Calculated properties

| Formula | Space group | Theory | Remark | Elastic Debye temperature θD [K] |
|---|---|---|---|---|
| TaCoRh2 | P4/mmm, tetragonal | DFT-PBEsol | - | 474.3 |
| V2Ag3Au5 | Amm2, orthorhombic | DFT-PBEsol | doubtful | 221.0 |
| Ag2ZnTiS3Te | Cm, monoclinic | DFT-PBEsol | - | 192.8 |
| LiFeCl4 | I-4, tetragonal | DFT-PBEsol | - | 123.3 |
| Cs2AlH5 | P4/mmm, tetragonal | PBEsol+D3(BJ) | - | 289.8 |
| ordered Rb0.5Na0.5Br | R-3m, rhombohedral | DFT-HSE06 | - | 160.1 |
| ordered Ge0.25Si0.75 | Cmcm, orthorhombic | PET-OMAD-S (machine-learned potential) | - | 469.7 |
| InGa2BAs4 | Pmm2, orthorhombic | MACE-MPA-0 (machine-learned potential) | - | 282.4 |